{"compound": "Sn₃InPt₂Sr₂", "space_group": "#8", "method": "DFT (PBEsol)", "bulk modulus K [GPa]": 62}
{"compound": "Bi₂CuCs₅", "space_group": "#166", "method": "DFT (PBEsol)", "bulk modulus K [GPa]": 13}